Simulation summary

rev-vdW-DF2 gives the reaction SiH2Cl2* → SiH2Cl* + Cl* on Ni/Si-terminated NiSi(111) precovered with 6.9 Cl per nm² (1.16 nm² cell) (remark: this method missed its lab check on clean surfaces' barriers) a barrier height from the adsorbed reactant to the transition state of 1.25 eV and an E$_{a}$,app (from the gas-phase reactant) of 0.88 eV.

r2SCAN on HSE06 geometries predicts that an Al dopant on a Hf site neighboring an Y dopant on a Hf site in ordered Hf$_{0.5}$Zr$_{0.5}$O$_{2}$ (Pc) (polar orthorhombic phase, Hf and Zr in alternate (001) planes, charge -1, spin 1/2, about C1 symmetry, nucleus: Zr with 7 O at 2.02 to 2.33 Å, 2.33 Å from the atom with the most spin) (remark: this charge is never the stable one) has a ⁹¹Zr nuclear quadrupole coupling constant (NQCC) of -41.1 MHz and a Voronoi spin population of the atom of -0.007 electrons.

LAK on r2SCAN geometries gives an O atom (bonded to 2 In and 2 Zn; 3.02 Å from the defect) at an O vacancy with one H 3.7 Å away (charge -1; as H on metal; the missing O was bonded to 2 Ga and 1 Zn; the metals nearest to the vacant site are Zn at 1.4 Å, In at 1.9 Å, Zn at 2.3 Å, Ga at 3.0 Å and Zn at 3.3 Å) in amorphous phase of In-Ga-Zn-O with 1:1:2 cation stoichiometry (remark: such values missed their lab check; a learned potential made the glass; metals trap two of the electrons, and in HSE06 such forms are almost never as stable as charge +1) a ¹⁷O quadrupolar coupling constant C_Q of -2.44 MHz.

HSE06 predicts that one H substituting for O in amorphous In-Ga-Zn oxide (In:Ga:Zn = 5:1:6) (mean over 6 sites with 2×In + 2×Zn around each) (remark: a learned potential made the glass; not checked against measurements; in r2SCAN it would probably ionise first at some sites) has a min. single-hop energy barrier for hydroxyl formation from H bound to metal, charge state +1 of 0.87 eV.

HSE06 ΔSCF on r2SCAN geometries gives an In atom (neighbours O at 2.03, 2.06, 2.10, 2.17 and 2.36 Å; nearest metal Zn at 3.00 Å; 1.95 Å from the defect) at an O vacancy (charge +2; the missing O was bonded to 2 In and 2 Zn; nearest metals Zn at 1.9 Å, In at 1.9 Å, Zn at 2.0 Å, In at 2.5 Å and Zn at 3.0 Å) in a-InZnO (In:Zn = 1:2) (remark: not checked against measurements; a learned potential made the glass; without the cell's charged background, about 0.2 eV higher per unit of positive charge) an In 3d binding energy relative to the average for indium in the defect-free film of 0.36 eV.

PBEsol ΔSCF on r2SCAN+rVV10 geometries predicts that a Cl atom (in Cl4Si2; bonded to Si; one of 4 alike) of reacted Si2Cl6 (split into Cl4Si2 (on O) and 2 × Cl (on Hf)) on clean monoclinic HfO$_{2}$(001) surface (areal coverage of 0.95 per square nanometer) (remark: its lab check passed, but had no case like this; the surface is metastable, as it has a lower form; other products may be lower) has a Cl 2p3/2 binding energy (referenced to the vacuum level of the adsorbate-free surface, calibrated to one measured line) of 204.62 eV.

RPBE ΔSCF on r2SCAN+rVV10 geometries gives a surface Ta atom (bonded to 5 N, and to I of the adsorbate; 0.5 Å below the adsorbate-free surface's top heavy atom; one of 4 alike) beside intact adsorbed HfI4 on bare cubic TaN(100), distorted (coverage 0.65 per nm²) (remark: its lab check passed, but had no case like this; the thin slab distorts; the surface is metastable, as it has a lower form; the slab is probably too thin, so it may be 0.4 eV off; its calibration, in a metal, may not carry over) a Ta 4f7/2 core-level binding energy relative to E$_{F}$ (calibrated against one experimental peak) of 23.70 eV.

HSE06 on r2SCAN geometries predicts that an O atom (bonded to 2 Ga and 1 Zn; 2.65 Å from the defect) at interstitial H (charge +1; as a hydroxyl; nearest metals Ga at 2.4 Å, In at 2.5 Å, Zn at 2.6 Å, Zn at 2.7 Å and In at 3.2 Å) in amorphous phase of In-Ga-Zn-O with 2:1:3 cation stoichiometry (remark: such values missed their lab check; a learned potential made the glass; includes a lasting rearrangement of the glass) has a ¹⁷O quadrupolar coupling constant C_Q of 4.09 MHz.

transition-state theory with Eckart tunneling on PW6B95-D3(BJ)//ωB97X-D3(BJ) gives the vapor-phase conversion of RhCl(PF3)2 and SiH(CH3)3 into RhH(PF3)2 and SiCl(CH3)3 by exchange of ligands (remark: not checked against measurements; one step's saddle wasn't found in DFT; overstated, as the saddle lies below the reactants) a log10 k at 100 °C (high-pressure limit, k in cm³ molecule⁻¹ s⁻¹) of -9.5, a log10 k at 200 °C (high-pressure limit, k in cm³ molecule⁻¹ s⁻¹) of -9.7, a log10 k at 300 °C (high-pressure limit, k in cm³ molecule⁻¹ s⁻¹) of -10.4 and a log10 k at 400 °C (high-pressure limit, k in cm³ molecule⁻¹ s⁻¹) of -11.1.

transition-state theory on RPBE with r2SCAN+rVV10's prefactor gives an individual Hf atom on the (100) surface of Al (remark: the same calculation in r2SCAN+rVV10 missed its lab check on barriers; the prefactor is assumed, and may be tenfold off) an exchange rate per path with a surface atom at 25 °C of 8.6e+09 s⁻¹, an exchange rate per path with a surface atom at 100 °C of 2.7e+10 s⁻¹ and an exchange rate per path with a surface atom at 250 °C of 9.9e+10 s⁻¹.

HISS gives gallium on the hafnium site near the interface of a-HfO$_{2}$ on a-InGa$_{3}$Zn$_{2}$O$_{8}$ (at a depth of 1.5 Å in amorphous HfO$_{2}$ from interface 2, 6-fold coordinated by O) (remark: one site in one model; a metastable level in HSE06; includes a wider rearrangement of the stack; involves a charge at which the stack's own anions bond to each other; the same calculation in HSE06 missed its lab check) an E$_{t}$ − E$_{v}$ (+1/0), a-InGa$_{3}$Zn$_{2}$O$_{8}$ of 1.92 eV.

r2SCAN on r2SCAN+rVV10 geometries gives a Mo atom (in F4Mo; bonded to 4 F, and to 2 O of the surface) of reacted MoF6 (split into F4MoO (with O from the slab, on O and Ti) and 2 × F (on Ti)) on bare (110) surface of rutile TiO$_{2}$ (areal coverage of 0.87 per square nanometer) (remark: other products may be lower; less sure, as electrons probably drifted into a level that the hole pulls down) a q$_{Bader}$(Mo) with the core hole (hole charge included) of 2.70 e and a ΔN$_{Bader}$ of the adsorbate (core-hole state minus ground state, overestimates charge transfer) of 0.79.

HSE06 gives an O interstitial near the Al$_{2}$O$_{3}$/GaN(0001) interface (0.0 Å into the GaN from interface 2, the N face, (000-1), of GaN against Al2O3, bonded to 3 Ga at charge +2, bonded to 3 Al at charge -2, Fermi level at the VBM of GaN, against O2 molecules) (remark: one site in one model; not converged with the cell's size; not checked against measurements) a formation energy for a defect charge of -1 of 3.17 eV.

PBEsol on HSE06 geometries predicts that Ca on Al's site next to Ti on Al's site in wurtzite AlN (P63mc) (charge -1, spin 1/2, about Cs symmetry, nucleus: Ca with 5 N at 2.18 to 2.93 Å, part of the defect, 3.11 Å from the atom with the most spin) has a ⁴³Ca nuclear quadrupole coupling constant of -2.21 MHz and a Voronoi spin population of the atom of 0.009 electrons.

PBEsol on HSE06 geometries predicts that a Cl dopant on an O site neighboring a Ga dopant on an Al site in alpha-alumina (R-3c) (charge 0, spin 1/2, about C1 symmetry, nucleus: O with 3 Al at 1.81 to 1.90 Å and 1 Ga at 2.03 Å, 2.03 Å from the atom with the most spin) (remark: this charge is never the stable one; the sign means little, as η is near 1) has a ¹⁷O quadrupole coupling constant of -1.30 MHz.

r2SCAN+rVV10 gives ZrCp(NMe2)3 adsorbed on bare GaN(10-10) (coverage 0.55 × 10¹⁴ cm⁻², molecular state) (remark: partly dissociated, with a bond stretched by over 18%) a q$_{ads}$ (Bader, net) of 0.16 e and an E$_{vac}$(after adsorption) − E$_{vac}$(before adsorption) of -0.94 eV.